rhombohedral Zr₅C₂P₃ (space group #166) was studied in WC, where its electronic density of states near the Fermi level (within about 0.2 eV) equals 0.269 states/eV per atom.
Within GGA-PBEsol, orthorhombic Sr₃Ca₃Au₂ZnHg (space group #38) (under biaxial strain of +2.4% in the (001) plane) is found to have an a of 4.450 Å, a lattice parameter b of 12.04 Å, a c-axis lattice parameter of 11.47 Å, a density of 5.640 g cm⁻³, an avg. NN distance rNN of 3.137 Å and a minimum distance from Au to its nearest neighbors of 3.044 Å.